DFT results

r2SCAN run on Ba2Zn3As2O2 [I4/mmm, #139], (105) surface plane finished: ionisation energy = 3.4 eV
r2SCAN+rVV10 run on BaIn3Sn2 intermetallic [C2/m, #12] finished: magnetic moment = 0.0 μ_B/atom